DFT results

With transition-state theory on rev-vdW-DF2//r2SCAN+rVV10, we obtain for the reaction C3H7O* + H2O → iPrOH + OH* at a full inhibitor layer of isopropanol (bound by iPrOH → C3H7O* + ½ H2; 3.8 per nm²) on Ru(0001) (clean surface) (1.57 nm² supercell, gas pressure 10 Pa) (remark: r2SCAN+rVV10 missed its lab check on layers' densities and losses; a structure isn't fully relaxed) an Arrhenius activation energy for desorption of the gaseous product at 250 °C of 0.56 eV and a decadic logarithm of the rate constant for release of the gaseous product from the surface in s⁻¹ at 250 °C of 12.4. With transition-state theory on r2SCAN+rVV10, we obtain for the reaction C10H23OSi* + H* → C10H24OSi at a full inhibitor layer of (dimethylamino)dimethyl(octyl)silane (bound by SiMe2(nOct)(NMe2) + H* → SiC10H23* + C2H7N; 2.8 per nm²) on amorphous SiO2 with 4.1 OH per nm² (1.45 nm² cell) (remark: this method missed its lab check on layers' densities and losses; one patch of a glass that a learned potential made; the slab has a lower form; with estimated vibrations) an Arrhenius activation energy for desorption of the gaseous product at 250 °C of 1.04 eV, a log10(A_des / s⁻¹) for the gaseous product at 250 °C of 19.5 and a decadic logarithm of the rate constant for release of the gaseous product from the surface in s⁻¹ at 250 °C of 9.4. Calculations on the reaction C4H11O3Si* + H2O → Si(nBu)(OH)3 + OH* at a full inhibitor layer of butyltrihydroxysilane (bound by Si(nBu)(OH)3 → SiC4H11O3* + ½ H2; 5.4 per nm²) on Cu(111) (clean surface) (1.48 nm² supercell, gas pressure 10 Pa) with transition-state theory on optB88-vdW//r2SCAN+rVV10 (remark: r2SCAN+rVV10 missed its lab check on layers' densities and losses) yield an Arrhenius activation energy for desorption of the gaseous product at 250 °C of 1.19 eV and a decadic logarithm of the rate constant for release of the gaseous product from the surface in s⁻¹ at 250 °C of 9.9. Calculations on the reaction N-H* + Ir(acac)3 → N-Ir(acac)2* + Hacac (Ir(acac)3 = tris(acetylacetonato)iridium) on amorphous Si3N4, surface groups: 4.3 NH2/nm² + 4.3 NH/nm² (2.33 nm² supercell, gas pressure 10 Pa) with transition-state theory on r2SCAN+rVV10 (remark: not checked against measurements; its edge-sharing tetrahedra may be unusually reactive; one patch of a glass that a learned potential made; the slab has a lower form) yield an Arrhenius activation energy for desorption of the gaseous product at 250 °C of 1.27 eV, a log10(A_des / s⁻¹) for the gaseous product at 250 °C of 20.0 and a decadic logarithm of the rate constant for release of the gaseous product from the surface in s⁻¹ at 250 °C of 7.8. Calculations on the reaction C4H9S* + H* → BuSH at a full inhibitor layer of butanethiol (bound by BuSH + NH2* → C4H9S* + NH3; 3.8 per nm²) on aminated monoclinic HfO2(001), with 3.8 bridging NH2 and 3.8 bridging OH per nm² (1.06 nm² cell) with transition-state theory on ωB97M-V//r2SCAN+rVV10 (remark: r2SCAN+rVV10 missed its lab check on layers' densities and losses; the slab has a lower form) yield an Arrhenius activation energy for desorption of the gaseous product at 250 °C of 1.26 eV and a decadic logarithm of the rate constant for release of the gaseous product from the surface in s⁻¹ at 250 °C of 5.7. With transition-state theory on r2SCAN+rVV10, we obtain for the reaction O-H* + Mo(NtBu)2(NMe2)2 → O-Mo(NtBu)2(NMe2)* + HNMe2 (Mo(NtBu)2(NMe2)2 = bis(tert-butylimido)bis(dimethylamido)molybdenum) on wurtzite CoO(0001) with 5.7 bridging OH per nm² (a model of cobalt's native oxide) (1.40 nm² cell, gas at 10 Pa) (remark: not checked against measurements) an Arrhenius activation energy for desorption of the gaseous product at 250 °C of 0.79 eV, a log10(A_des / s⁻¹) for the gaseous product at 250 °C of 18.5 and a decadic logarithm of the rate constant for release of the gaseous product from the surface in s⁻¹ at 250 °C of 10.8. With transition-state theory on optB88-vdW//r2SCAN+rVV10, we obtain for the reaction [C3H4F3S]* + MoCl5 → Cl* + [C3H4F3S]MoCl4 at a full inhibitor layer of CF3C2H4SH (bound by CF3C2H4SH → C3H4SF3* + ½ H2; 5.6 per nm²), less one molecule per cell, on clean (100) surface of TiN (1.78 nm² supercell, gas pressure 10 Pa) (remark: not checked against measurements; in the adsorbed product the ligand only bridges to the surface; other bonds change too; with estimated vibrations) an Arrhenius activation energy for desorption of the gaseous product at 400 °C of 1.24 eV and a decadic logarithm of the rate constant for release of the gaseous product from the surface in s⁻¹ at 400 °C of 12.0. With transition-state theory on optB88-vdW//r2SCAN+rVV10, we obtain for the reaction C6H6N* + H2 → aniline + H* at a full inhibitor layer of aniline (bound by aniline + OH* → C6H6N* + H2O; 2.7 per nm²) on amorphous MoO3 with an OH density of 4.1 nm⁻², as a model of native Mo oxide (1.46 nm² supercell, gas pressure 10 Pa) (remark: r2SCAN+rVV10 missed its lab check on layers' densities and losses; a structure isn't fully relaxed; one patch of a glass that a learned potential made) an Arrhenius activation energy for desorption of the gaseous product at 250 °C of 0.84 eV and a decadic logarithm of the rate constant for release of the gaseous product from the surface in s⁻¹ at 250 °C of 10.4. Calculations on the reaction Si-H* + Ru(EtCp)2 → Si-Ru(EtCp)* + EtCpH (Ru(EtCp)2 = bis(ethylcyclopentadienyl)ruthenium) at a full inhibitor layer of butanethiol (bound by BuSH + NH2* → C4H9S* + NH3; 3.4 per nm²), less one molecule per cell, on Si(100)-(2×1), with one NH2 and one H on each dimer, and every NH2 on the same side of the row (1.18 nm² cell, gas at 10 Pa) with transition-state theory on r2SCAN+rVV10 (remark: not checked against measurements; its electronic state is in doubt; the separated products may be too high; with estimated vibrations) yield an Arrhenius activation energy for desorption of the gaseous product at 250 °C of 1.12 eV, a log10(A_des / s⁻¹) for the gaseous product at 250 °C of 21.0 and a decadic logarithm of the rate constant for release of the gaseous product from the surface in s⁻¹ at 250 °C of 10.2. Calculations on the reaction C2H5O* + H2O → EtOH + OH* at a full inhibitor layer of ethanol (bound by EtOH + OH* → C2H5O* + H2O; 4.5 per nm²) on hydroxylated m-ZrO2(-111), bridging OH coverage 4.5 nm⁻² (1.33 nm² supercell, gas pressure 10 Pa) with transition-state theory on optB88-vdW//r2SCAN+rVV10 (remark: r2SCAN+rVV10 missed its lab check on layers' densities and losses; other bonds change too) yield an Arrhenius activation energy for desorption of the gaseous product at 250 °C of 0.60 eV and a decadic logarithm of the rate constant for release of the gaseous product from the surface in s⁻¹ at 250 °C of 12.1. With transition-state theory on HSE06-D3(BJ)//r2SCAN+rVV10, we obtain for the reaction [C2H5S2]* + MoCl5 → Cl* + [C2H5S2]MoCl4 at a full inhibitor layer of 1,2-ethanedithiol (bound by ethanedithiol + OH* → C2H5S2* + H2O; 2.7 per nm²) on amorphous Al2O3 film surface with an areal OH density of 7.2/nm² (1.11 nm² supercell, gas pressure 10 Pa) (remark: not checked against measurements; one patch of a glass that a learned potential made; the separated products may be too high; the slab has a lower form; with estimated vibrations) an Arrhenius activation energy for desorption of the gaseous product at 400 °C of 1.33 eV and a decadic logarithm of the rate constant for release of the gaseous product from the surface in s⁻¹ at 400 °C of 9.9. Calculations on the reaction Ru(acac)(CO)2* + H2 → RuH(CO)2* + Hacac on Cu2O(100) with 5.6 bridging OH per nm² (a model of copper's native oxide), carrying the product of O-H* + Ru(acac)2(CO)2 → O-Ru(acac)(CO)2* + Hacac (1.43 nm² supercell, gas pressure 10 Pa) with transition-state theory on rev-vdW-DF2//r2SCAN+rVV10 (remark: not checked against measurements; the precursor's own reaction is doubtful; the reference surface relaxed to a lower form; the surface rearranged as it relaxed) yield an Arrhenius activation energy for desorption of the gaseous product at 250 °C of 1.32 eV and a decadic logarithm of the rate constant for release of the gaseous product from the surface in s⁻¹ at 250 °C of 7.0. With transition-state theory on optB88-vdW//r2SCAN+rVV10, we obtain for the reaction C6H5* + H2 → C6H6 + H* at a full inhibitor layer of C6H6 (bound by C6H6 → C6H5* + ½ H2; 2.6 per nm²) on Mo(110) (clean surface) (1.54 nm² supercell, gas pressure 10 Pa) (remark: r2SCAN+rVV10 missed its lab check on layers' densities and losses) an Arrhenius activation energy for desorption of the gaseous product at 250 °C of 1.86 eV and a decadic logarithm of the rate constant for release of the gaseous product from the surface in s⁻¹ at 250 °C of -0.5. Calculations on the reaction O-H* + HfCl4 → O-HfCl3* + HCl on hydroxylated rutile SnO2(110), with 4.7 terminal OH and 4.7 bridging OH per nm² (1.29 nm² cell, gas at 10 Pa) with transition-state theory on rev-vdW-DF2//r2SCAN+rVV10 (remark: not checked against measurements; sensitive to the slab's thickness) yield an Arrhenius activation energy for desorption of the gaseous product at 250 °C of 0.30 eV and a decadic logarithm of the rate constant for release of the gaseous product from the surface in s⁻¹ at 250 °C of 12.6.